Formula  Symmetry  System  Functional  Result
RhPd₁₂Ag₃  P4/mmm, #123  neutral Ag monovacancy (V(Ag)) (site 1 of 2), 32-atom host supercell, chemical potentials taken from the elemental phases  DFT-PBEsol  E_f 1.68 eV
PdAg₄Sn(100)  C2/m, #12  8.6-Å-thick slab  SevenNet-0 (machine-learned potential)  specific surface energy 0.87 J/m²